GaB3N2P2, two-dimensional structure by WC => theoretical min. direct gap 2.232 eV
Ni2PdZrSi4 in Pm, #6 by SevenNet-l3i5 (machine-learned potential) (remark: without LO-TO splitting) => top zone-centre optical mode 445 cm⁻¹
Al3Cu3Ni in R3m, #160 by MACE-MPA-0 (machine-learned potential) => formation energy per atom -0.09 eV atom⁻¹
BaLa2Hg4 in Immm by r2SCAN+SOC (remark: doubtful: it includes the strain energy of another functional's geometry) => formation energy per atom -0.64 eV atom⁻¹
C14H8Se2 in P2_1/c, #14 by HSE06+D3 => shortest center-to-vertex distance in the Se coordination polyhedron 1.873 Å, maximum distance from Se to its first-shell neighbors 1.877 Å
Au2TlPO4 in I-42m, #121 by r2SCAN => volume per atom 15.0 Å³/atom
CrNb5HfN7 in I4mm, #107 by MACE-MPA-0 (machine-learned potential) => formation energy per atom -1.00 eV atom⁻¹
UCuAs2 in P4/nmm, +1% biaxial strain in the (001) plane by HSE06 => theoretical VBM–CBM gap 0.00 eV
ZrSrN2 in I-42d, #122 by HSE06 => volume per atom 17.8 Å³/atom
LaFCl2 in R3m, #160, +0.5% uniaxial strain along [1-100] by HSE06+D3 => theoretical VBM–CBM gap 5.97 eV
FeCaOTe in Cmcm, #63 by HSE06 => average nearest-neighbor distance at the 2-coordinate Te site 3.079 Å
B4BiAsSb2 in Amm2, #38, +1.6% biaxial strain in the (001) plane, other dimensions held by PET-OMat-S (machine-learned potential) => strain energy per atom 6.500 meV atom⁻¹, average in-plane stress (σxx + σyy)/2 (tensile > 0) 3.505 GPa
BaAl4O7 in C2/c, +3.6% uniaxial strain along [001], other dimensions held by r2SCAN (remark: doubtful) => directionally averaged hole effective mass (harmonic mean) 2.093 m₀
ordered Cd0.8Hg0.2Te0.4Se0.6 in Cm, #8, -1.5% biaxial strain in the (100) plane by HSE06 => theoretical VBM–CBM gap 0.57 eV
Sn3Te4 in R-3m by LDA => electronic density of states near the Fermi level (within about 0.2 eV) 0.292 states/eV per atom
ordered CaHf0.5Ti0.5O3 in I4/m, #87, at 3 GPa by evGW0@PBEsol => theoretical VBM–CBM gap 5.40 eV